## Cu24Al7Sn [Pm-3m]
r2SCAN results
net magnetization: 0.00 μ_B/atom

## Re3TcC2 [P-6m2]
r2SCAN results
surface energy of the most stable facet and termination in the C-rich limit: 3.24 J/m²